Simulation summary

GaO3Sc (#148) by DFT-PBEsol -> volume 10.8 Å³/atom
Co4ZnGa3 (P4/mmm), neutral Co vacancy (next to 4 Ga and 4 Zn), 32-atom cell, from the pure elements by DFT-PBEsol -> defect formation energy 0.47 eV
Au3InMg2Y3 (#8), substitutional mercury on the gold site (Hg(Au)) (next to 2 In, 4 Mg and 3 Y), 1 of 9 replaced by DFT-HSE06 -> substitution energy 0.71 eV
GePd2Si (#99), (110) face, d_slab = 14.5 Å by r2SCAN+rVV10 -> density of states within about 0.2 eV of the Fermi level 0.226 states/eV per atom
IrAl6Si2 (P-62m), (10-10) surface, 17.3 Å film by DFT-HSE06 (remark: doubtful) -> work function 3.72 eV
Al3Ca3PtSn2 (#189), (10-10) face, d_slab = 12.5 Å by DFT-r2SCAN -> work function 3.30 eV
CdSb2 (#164), (0001) face, d_slab = 5.5 Å by DFT-r2SCAN -> mean distance to the nearest neighbour 2.813 Å, distance between the film's outermost nuclei 2.849 Å, shortest distance between two atoms 2.813 Å
Ge3SeSnTe3 (#160) by DFT-HSE06 -> calculated widest gap near the Fermi level 0.560 eV, calculated gap between filled and empty levels 0.560 eV
Co2PtV (#123), neutral vacancy on the cobalt sublattice (v(Co)), pure-element reservoirs, 32-atom supercell by PET-OMat-S (machine-learned potential) -> defect formation energy 1.82 eV
C5NSi5W (#1), two dopants in close proximity by SevenNet-l3i5 (machine-learned potential) (remark: doubtful: the cell, or its vacuum, may be too small for this result) -> interaction energy of the pair (negative for attraction) 0.060 eV
GeRu8Si7 (#123), neutral vacancy on the ruthenium sublattice (V(Ru)) (next to 8 Si), pure-element reservoirs, 32-atom supercell by LAK (remark: doubtful: it includes the strain energy of another functional's geometry) -> defect formation energy 2.55 eV
Pt4ZnAl3 (I4/mmm), (100) surface, 8.0 Å film by DFT-HSE06 -> work function 4.72 eV
BaCa3N2Sb2Sr2 (#69) by r2SCAN+D3(BJ)-ATM -> mean electron mass 0.16 m_e
Br2CdCl4RbSb (#5) by DFT-PBEsol -> shear modulus (Hill average) 4.54 GPa, Young's modulus (Hill average) 12.25 GPa, highest zone-centre vibration of the computed cell 232.0 cm⁻¹, energy of mixing from RbCdSbCl6 and RbCdSbBr6 in the P312 structure -0.474 meV/atom, Poisson's ratio (Hill average) 0.348, longitudinal speed of sound in a polycrystal 2.392 km/s
MoS5Te3W3 (#1), substitutional antimony on the sulfur site (Sb(S)) (site 4 of 5), 1 of 10 replaced by r2SCAN+D3(BJ) -> lattice constant a 3.325 Å, lattice constant b 5.719 Å, lattice constant c 13.84 Å, mean distance from the doped site to its 3 nearest neighbours 2.767 Å, change in volume per atom 1.334 %
GeIrY (#62), (010) face, d_slab = 4.3 Å by DFT-HSE06 (remark: doubtful: it includes the strain energy of another functional's geometry) -> surface energy 1.55 J/m2
GeMg2 (#189), (10-10) face, d_slab = 18.5 Å by rVV10 (remark: doubtful: it includes the strain energy of another functional's geometry) -> surface energy 0.85 J/m2
Cl6IRb (#12), substitutional bromine on the chlorine site (Br(Cl)) (site 1 of 2), 1 of 24 replaced by DFT-r2SCAN (remark: doubtful: it relaxed to a cell whose proportions differ from the given one's by over 8%) -> calculated widest gap near the Fermi level 2.366 eV, calculated gap between filled and empty levels 2.366 eV
CuO8P2Sr2 (#12), (001) face, d_slab = 18.8 Å by DFT-r2SCAN (remark: not the ground state) -> electron affinity 4.55 eV
Al5CoNi2Ru2 (#99), (110) face, d_slab = 4.2 Å by DFT-r2SCAN -> work function 4.81 eV
body-centered cubic Na, bismuth at a substitutional site (Bi(Na)), 1 of 32 replaced by DFT-r2SCAN (remark: doubtful) -> change in volume per atom -3.312 %
Al6CoCu2Ir (#156), neutral vacancy on the cobalt sublattice (V(Co)), pure-element reservoirs, 40-atom supercell by MS0 (remark: doubtful: it includes the strain energy of another functional's geometry) -> defect formation energy 1.71 eV
Ag4PdPtY6 (#139) by MACE-MPA-0 (machine-learned potential) -> bulk modulus 70 GPa
NiScSn (#189), neutral tin on the scandium site (Sn(Sc)), 27 atoms per supercell by DFT-PBEsol -> density of states within about 0.4 eV of the Fermi level 0.407 states/eV per atom